Calculated properties

CsNa2Cl3·2H2O in C2/c / r2SCAN meta-GGA / clamped-ion dielectric permittivity ε(∞): 2.39 / lattice contribution to the permittivity ε_latt: 3.48 / refractive index: 1.55 / refractive index anisotropy (Δn): 0.031 / below-bandgap Fresnel reflectance: 0.046 / α_e: 15.8 Å³ per formula unit
LiMgN2H18B3 in P63/m / r2SCAN meta-GGA / spontaneous polarisation: 0.0 μC cm⁻²